Calculations on the (110) surface of Nb3Cr [Fm-3m] (4.5 Å film) with HISS yield a calculated electronic band gap of 0.00 eV. Calculations on Ta2Ti2Mo5 [Fmm2] with r2SCAN meta-GGA yield a density of states N(E) averaged over approximately E_F ± 0.4 eV of 0.924 states/eV per atom and a Ti4Mo5–Ta4Mo5 mixing energy (Fmmm endmembers as reference) of 5.253 meV per atom. With optB88-vdW, we obtain for Al substituting for Ga (Al_Ga) in tetragonal GaPt5Mg [P4/mmm] (substitution level 1/4) a density of states N(E) averaged over approximately E_F ± 0.4 eV of 0.746 states/eV per atom. Calculations on Al substituting for Fe (site 2 of 2) in MnFe6Ga [P-6m2] (1 in 18) with GGA-PBEsol (remark: doubtful) yield a substitution energy E_sub of -0.26 eV. With GGA-PBEsol, we obtain for a neutral Ti-on-Al antisite defect (Ti_Al) in tetragonal AlFe2Ti3 [P4/mmm] (pure-element reservoirs, 24-atom supercell) an E_form of 0.59 eV. With DFT-LDA, we obtain for the (110) tetragonal AlNi2Mo surface [P4/mmm] (7.6 Å slab) a density of states N(E) averaged over approximately E_F ± 0.2 eV of 0.798 states/eV per atom. With r2SCAN meta-GGA, we obtain for the (101) tetragonal Fe2MnF8 surface [I-42m] (8.7 Å slab) (remark: not the ground state) an ionization potential (IP) of 7.60 eV. With HSE06 hybrid DFT, we obtain for K substituting for Sr (K_Sr) (8-fold site) in triclinic Sr2B2S5 [P1] (substitution level 1/8) a cell length a of 5.758 Å, a unit cell dimension b of 6.150 Å, a unit cell dimension c of 7.873 Å, a mean dopant-site bond length (CN = 8) of 3.209 Å and a volumetric strain based on volume per atom of 0.412 %.